clean Cu2O(111) surface, surface Cu atom (bonded to 2 O, and to Si of the adsorbate; 0.3 Å below the adsorbate-free surface's top heavy atom) beside reacted Si2H6 (split into SiH3 (on Cu and O) and SiH3 (on Cu)), coverage 0.81 per nm² / r²SCAN+rVV10 (remark: another termination may be more stable; the surface is metastable, as it has a lower form; includes a rearrangement of the slab; other products may be lower) / smallest bond length d(Cu–O) 1.94 angstrom / longest Cu–O bond 2.05 angstrom / bond length between surface Cu and adsorbate Si 2.40 angstrom